First-principles data

We ran PBE on LiPd2Pb [Fm-3m] and found that its formation energy is -0.4 eV/atom.
When tetragonal ZrS [P4/nmm] is calculated with PBE, the formation energy is -1.5 eV/atom.
We ran r2SCAN on hexagonal LiBaPO₄ [P6₃] and found that its formation energy is -2.9 eV/atom.
We ran r2SCAN on ThNiSbN [P4/nmm] and found that its formation energy is -1.1 eV/atom.